Simulation summary

1. orthorhombic Rb<sub>2</sub>HfH<sub>6</sub> (No. 40): r2SCAN binding energy per atom relative to free atoms (SOC included) 2.77 eV atom⁻¹